DFT results

formula  space group  case  theory  magnetization M [μ_B/atom]
cubic MnZrF6  Fm-3m  +0.5% biaxial strain in the (001) plane  DFT (PBEsol)  0.62